Simulation summary

DFT (PBEsol) predicts that Sc2AlN3 (C2/c, #15) (under biaxial strain of +0.5% in the (100) plane) has a volume of 10.4 Å3/atom.

rev-vdW-DF2 predicts that SbBN2 (Pmmn, #59) (pressurized to 4.5 GPa) has a near-Fermi-level density of states (DOS, window half-width ≈ 0.2 eV) of 0.283 states/eV per atom.

HSE06 hybrid DFT gives BiFe2AlO6 (R3) a theoretical VBM–CBM gap of 2.66 eV.

DFT (PBEsol) predicts that θ-aluminum(III) oxide (C2/m, #12) (under biaxial strain of -0.8% in the (001) plane) has a theoretical minimum direct energy gap of 4.919 eV. As measured, unstrained Al2O3 (sapphire, R-3c) has a band gap of 9.0 eV.

r2SCAN meta-GGA predicts that MnMo3P4 (P-6m2) (at 7.5 GPa) has a net spin moment of 0.12 μ_B/atom.

DFT (PBEsol) gives Y3Ir2Ga2Sb2 (C2/m, #12) (+1% axial strain in the [001] direction) a volume of 20.5 Å3/atom.

HSE06@PBE predicts that Na2H3CO4F (P2_1/m, #11) (under biaxial strain of +1% in the (010) plane) has a theoretical minimum direct energy gap of 7.134 eV.

HSE06@PBE predicts that anduoite (ruthenium diarsenide) (under biaxial strain of +0.8% in the (001) plane) has a theoretical VBM–CBM gap of 0.95 eV. When unstrained RuAs2 (Pnnm) is measured, the optical gap is 0.8 eV (300 K, direct, approximate).

CHGNet 0.3.0 (machine-learned potential) gives AgCrSeTe (R3m, #160) (pressurized to 2 GPa) a volume of 26.7 Å3/atom.

DFT (PBEsol) predicts that TaTi2VSi4 (Pmm2, #25) has a density ρ of 6.420 g/cm3, a mean NN distance of 2.551 angstrom, a cell length a of 3.474 angstrom, a cell parameter along the b axis of 7.522 angstrom, a lattice parameter c of 4.355 angstrom and an average of the 12 shortest interatomic distances from the Ta site of 2.742 angstrom.

DFT-LDA gives a free-standing 2D crystal of GeSc2Te4 an electron affinity of 4.75 eV.

DFT (PBE) predicts that TiWO5 (Amm2, #38) (under biaxial strain of +2.4% in the (010) plane) has a longest W–X distance (X = first-shell neighbor) of 2.067 angstrom and a strain perpendicular to the (010) plane of -1.227 %.